Crystal	Space group	System	Theory	Remark	Result
Zr5BSn3	P63/mcm	uniaxial strain ∥ [1-100]: -1%	DFT-PBEsol	-	volume per atom 19.7 Å3/atom
FeCo2B	Pnma	+2.4% biaxial strain parallel to (010), zero out-of-plane strain	PET-OMat-S (machine-learned potential)	-	total energy per atom referenced to zero strain 15.03 meV per atom; ⟨σ_∥⟩ (tension positive) 9.993 GPa
Zn5HgSe6	P1	-	PBEsol+D3(BJ)	doubtful: it includes the strain energy of another functional's geometry	enthalpy of formation -0.37 eV per atom
NaGe6	Cmcm	-	DFT-r2SCAN	-	volume per atom 22.3 Å3/atom
Ga2Te3	Imm2	-	CAM-B3LYP	doubtful	calculated lowest direct band-gap energy E_dir 3.626 eV
antiperovskite Ti3InN	-	uniaxial strain ∥ [001]: -0.8%	DFT (LDA)	-	total energy per atom referenced to zero strain -0.123 meV per atom; uniaxial stress (+ tensile, − compressive) -0.246 GPa
CaLa3Pt2Si2	Cm	-	DFT-PBEsol	-	volume per atom 24.5 Å3/atom
ordered Zn0.5Hg0.5S	P21/m	-	r2SCAN+rVV10	-	conduction-band effective mass 0.19 m_0